First-principles data

With GGA-PBEsol, we obtain for ordered GaP<sub>0.5</sub>As<sub>0.25</sub>Sb<sub>0.25</sub> [No. 1] (lattice parameters set to In<sub>4</sub>P<sub>2</sub>AsSb values) a mean NN distance of 2.575 angstrom and a mean distance between the gallium site and the 4 closest atoms of 2.639 angstrom.
Calculations on a two-dimensional structure of TaMoS<sub>4</sub> (under an in-plane biaxial strain of -0.8%) with GGA-PBEsol yield a mean NN distance of 2.410 angstrom, a distance between the outermost atomic planes of 3.131 angstrom, a shortest S–neighbor distance in the first coordination shell of 2.406 angstrom and a longest S–X distance (X = first-shell neighbor) of 2.444 angstrom.
With GGA-PBEsol, we obtain for Ni5AuZn6 [Pmmm] (+1% uniaxial strain along [100], other dimensions held) a mean NN distance of 2.520 angstrom, a shortest Zn–neighbor distance in the first coordination shell of 2.490 angstrom and a longest Zn–X distance (X = first-shell neighbor) of 2.879 angstrom.
Calculations on TiCoSi [No. 62] (applied [100]–[010] shear of +2.4%) with GGA-PBEsol yield a mean NN distance of 2.357 angstrom, a shortest Co–neighbor distance in the first coordination shell of 2.256 angstrom and a longest Co–X distance (X = first-shell neighbor) of 2.320 angstrom.
Calculations on a sheet of LiO4Br (on the lattice of LiO4I) with GGA-PBEsol yield a mean NN distance of 1.717 angstrom, a distance between the outermost atomic planes of 1.872 angstrom and a mean distance between the bromine site and the 4 closest atoms of 1.642 angstrom.
With GGA-PBEsol, we obtain for cubic TlBr [No. 221] (lattice parameters set to TlI values) a mean NN distance of 3.576 angstrom and a mean distance between the bromine site and the 8 closest atoms of 3.576 angstrom.
With GGA-PBE, we obtain for BaLaZn2Ge2 [P-6m2] (on the lattice of BaSrZn2Ge2) a mean NN distance of 2.836 angstrom and a mean distance between the lanthanum site and the 12 closest atoms of 3.317 angstrom.
Calculations on tetragonal BiOBr (ε = +1.5% along [100], all other strain components zero) with r²SCAN+D3(BJ) yield a mean NN distance of 2.614 angstrom, a shortest O–neighbor distance in the first coordination shell of 2.325 angstrom and a longest O–X distance (X = first-shell neighbor) of 2.341 angstrom.
Calculations on Pr<sub>3</sub>ZnC [No. 221] (lattice parameters set to Pr<sub>3</sub>CdC values) with GGA-PBE yield a mean NN distance of 2.734 angstrom and a mean distance between the zinc site and the 12 closest atoms of 3.570 angstrom.
With GGA-PBEsol, we obtain for Sr5In4Al [P4/mmm] (on the lattice of Sr5Cd4Al) a mean NN distance of 3.419 angstrom and an average In-site bond length (first coordination sphere) of 3.585 angstrom.
With GGA-PBE, we obtain for Ni2GeSi [Pmn21] (+2.4% uniaxial strain along [001], other dimensions held) a mean NN distance of 2.335 angstrom, a shortest Ge–neighbor distance in the first coordination shell of 2.378 angstrom and a longest Ge–X distance (X = first-shell neighbor) of 2.787 angstrom.
Calculations on ordered Sn<sub>0.25</sub>Si<sub>0.25</sub>Ge<sub>0.5</sub>O<sub>2</sub> [No. 10] (applied [001]–[010] shear of +1.12%) with GGA-PBE yield a mean NN distance of 1.881 angstrom, a shortest Sn–neighbor distance in the first coordination shell of 2.011 angstrom and a longest Sn–X distance (X = first-shell neighbor) of 2.115 angstrom.
With GGA-PBEsol, we obtain for GeSiAs2O [Cc] (on the lattice of GeSiSb2O) a mean NN distance of 2.003 angstrom and a mean distance between the arsenic site and the 3 closest atoms of 2.464 angstrom.
With GGA-PBEsol, we obtain for Cd<sub>2</sub>CrGe<sub>2</sub> [No. 44] (lattice parameters set to Hg<sub>2</sub>CrGe<sub>2</sub> values) a mean NN distance of 2.633 angstrom and a mean distance between the cadmium site and the 8 closest atoms of 2.868 angstrom.
Calculations on PtPdSi [No. 216] (ε = +3% along [001], all other strain components zero) with GGA-PBE yield a mean NN distance of 2.510 angstrom, a shortest Pd–neighbor distance in the first coordination shell of 2.510 angstrom and a longest Pd–X distance (X = first-shell neighbor) of 2.510 angstrom.
With GGA-PBEsol, we obtain for HfMoCo<sub>4</sub> [No. 216] (lattice parameters set to TiMoCo<sub>4</sub> values) a mean NN distance of 2.447 angstrom and a mean distance between the hafnium site and the 16 closest atoms of 2.745 angstrom.
Calculations on Cd<sub>4</sub>P<sub>2</sub>Se [No. 187] (lattice parameters set to Cd<sub>4</sub>As<sub>2</sub>Se values) with r²SCAN yield a mean NN distance of 2.555 angstrom and a mean distance between the phosphorus site and the 4 closest atoms of 2.595 angstrom.
With GGA-PBEsol, we obtain for LaRe<sub>3</sub>Si<sub>2</sub> [No. 191] (+3% biaxial (0001) strain at constant perpendicular cell length) a mean NN distance of 2.681 angstrom, a shortest Si–neighbor distance in the first coordination shell of 2.571 angstrom and a longest Si–X distance (X = first-shell neighbor) of 2.571 angstrom.
Calculations on Li<sub>4</sub>Fe<sub>4</sub>As<sub>3</sub>Bi [No. 99] (ε = -2.4% along [001], all other strain components zero) with GGA-PBEsol yield a mean NN distance of 2.454 angstrom, a shortest Bi–neighbor distance in the first coordination shell of 2.560 angstrom and a longest Bi–X distance (X = first-shell neighbor) of 2.733 angstrom.
With GGA-PBEsol, we obtain for Ba<sub>2</sub>ScTaO<sub>6</sub> [No. 123] (lattice parameters set to Ba<sub>2</sub>AlTaO<sub>6</sub> values) a mean NN distance of 2.113 angstrom and a mean distance between the scandium site and the 6 closest atoms of 2.022 angstrom.
With GGA-PBEsol, we obtain for InGaAlN3 [Cm] (-1.5% biaxial strain in the (001) plane, other dimensions held) a mean NN distance of 1.932 angstrom, a shortest Ga–neighbor distance in the first coordination shell of 1.888 angstrom and a longest Ga–X distance (X = first-shell neighbor) of 1.971 angstrom.
Calculations on Ta<sub>6</sub>O [No. 12] (-3% biaxial (001) strain at constant perpendicular cell length) with GGA-PBEsol yield a mean NN distance of 2.125 angstrom, a shortest Ta–neighbor distance in the first coordination shell of 2.025 angstrom and a longest Ta–X distance (X = first-shell neighbor) of 2.200 angstrom.
With LDA, we obtain for BaSrZrSnO<sub>6</sub> [No. 216] (+2% biaxial (001) strain at constant perpendicular cell length) a mean NN distance of 2.226 angstrom, a shortest Sn–neighbor distance in the first coordination shell of 2.029 angstrom and a longest Sn–X distance (X = first-shell neighbor) of 2.074 angstrom.
Calculations on TaPbSe2 [P-6m2] (-3% uniaxial strain along [11-20], other dimensions held) with GGA-PBEsol yield a mean NN distance of 2.670 angstrom, a shortest Pb–neighbor distance in the first coordination shell of 2.999 angstrom and a longest Pb–X distance (X = first-shell neighbor) of 2.999 angstrom.